Computed values

formula & case & method & remark & ⁷¹Ga quadrupole coupling C_Q (eQV_zz/h) [MHz] \\
\hline
amorphous InGaZnO4 & Ga atom (bonded to 4 O; 3.11 Å from the defect) at an O vacancy (charge +2; the missing O was bonded to 2 In and 1 Zn; nearest metals Zn at 2.1 Å, In at 2.2 Å, In at 2.4 Å, Ga at 3.1 Å and Ga at 3.4 Å) & LAK on r²SCAN geometries & such values missed their lab check; a learned potential made the glass & -12.7 \\